Calculated properties

interstitial As at the Σ19 (331)[1-10] symmetric tilt grain boundary in diamond-cubic Si, charge 0, GB area of 0.97 nm² per solute atom
functional: PBEsol
remark: not checked against measurements
minimum segregation energy over all sites, relative to an interstitial site in bulk Si (negative if bound): -1.59 eV